{"formula": "bare TiN(100) versus amorphous Si3N4 with 4.3 NH2 and 4.3 NH per nm²", "case": "initial uptake of bis(ethylcyclopentadienyl)ruthenium after the inhibitor methanethiol (100 Pa; a layer with a one-molecule gap in each cell wherever it stays), precursor at 10 Pa", "xc": "transition-state theory on optB88-vdW//r2SCAN+rVV10 (no better than guessing on published processes)", "remark": "r2SCAN+rVV10 missed its lab check on sticking probabilities; first steps on ideal surfaces, not a film's selectivity; one patch of a glass that a learned potential made; the slab has a lower form; this approach missed its lab check on selectivity; uptake on Si3N4 is rough; uptake on TiN(100) is rough", "log10(rate on TiN(100) / rate on Si3N4) at 150 °C": -5.3, "log10(rate on TiN(100) / rate on Si3N4) at 250 °C": -4.2, "log10(rate on TiN(100) / rate on Si3N4) at 350 °C": -3.4}